{"formula": "Li2PdF3Cl", "sg": "Amm2", "xc": "hybrid DFT (HSE06)", "computed band gap [eV]": 2.13}
{"formula": "In2GaAl2N5", "sg": "I-4m2, no. 119", "xc": "TM", "computed band gap [eV]": 1.01}
{"formula": "Ir2Ga3", "sg": "P-3m1, no. 164", "xc": "vdW-DF-C09", "volume [Å³ per atom]": 16.0}
{"formula": "cubic Mn2FeGa", "case": "(001)-plane biaxial strain: -2%", "xc": "DFT (PBEsol)", "remark": "doubtful", "density of states within about 0.2 eV of the Fermi level [states/eV per atom]": 0.950, "mean Fermi velocity [10⁵ m/s]": 1.345, "spin polarisation near the Fermi level [%]": 87.36, "largest spin moment on one atom [μB]": 2.498, "energy relative to the unstrained cell [meV/atom]": 4.129, "mean in-plane stress, positive in tension [GPa]": -3.055}
{"formula": "Cu2ZnGeSeS3", "sg": "Cm, no. 8", "xc": "DFT (PBEsol)", "formation energy [eV per atom]": -0.45}
{"formula": "InN", "sg": "P-6m2, no. 187", "xc": "DFT (PBEsol)", "density of states within about 0.2 eV of the Fermi level [states/eV per atom]": 0.190, "mean Fermi velocity [10⁵ m/s]": 3.905}
{"formula": "YHBr2", "sg": "P6_3/mmc, no. 194", "case": "(0001)-plane biaxial strain: +2.4%", "xc": "DFT (LDA)", "lowest optical phonon at the zone centre (negative if imaginary) [cm⁻¹]": 26.66}
{"formula": "Hf4C2AsTe", "sg": "P-6m2, no. 187", "xc": "DFT (r2SCAN)", "phonon-limited resistivity at 300 K [μΩ cm]": 31.7}
{"formula": "Ag2CdVTe4", "sg": "I-42m, no. 121", "case": "-1% [001] uniaxial strain", "xc": "hybrid DFT (HSE06)", "density of states within about 0.2 eV of the Fermi level [states/eV per atom]": 0.286, "spin polarisation near the Fermi level [%]": 64.98, "largest spin moment on one atom [μB]": 2.003, "energy relative to the unstrained cell [meV/atom]": 0.179, "uniaxial stress, positive in tension [GPa]": -0.185}
{"formula": "BaSrCa2Pt", "sg": "P4/mmm, no. 123", "xc": "DFT (PBEsol)", "phonon-limited resistivity at 300 K [μΩ cm]": 32.9}
{"formula": "InMnGaF6", "sg": "P312, no. 149", "case": "(0001)-plane biaxial strain: -3%", "xc": "r2SCAN+rVV10", "volume [Å³ per atom]": 15.8}
{"formula": "Al6N2P2SbAs", "sg": "P1, no. 1", "xc": "DFT (r2SCAN)", "remark": "without LO-TO splitting", "highest zone-center phonon [cm⁻¹]": 673}
{"formula": "Mg2YSi2", "sg": "P4/mmm, no. 123", "case": "(001)-plane biaxial strain: +1.6%", "xc": "hybrid DFT (HSE06)", "volume [Å³ per atom]": 20.7}
{"formula": "2H-ScCuO2", "case": "-1% [1-100] uniaxial strain", "measured": "unstrained ScCuO2 (phase not stated): optical gap 3.3 eV", "xc": "HLE17", "computed band gap [eV]": 2.97}
{"formula": "LaAl2C2", "sg": "P-3m1, no. 164", "xc": "r2SCAN+D3(BJ)", "volume [Å³ per atom]": 13.9}
{"formula": "CoNiB2", "sg": "Amm2, no. 38", "xc": "hybrid DFT (HSE06)", "computed band gap [eV]": 0.00}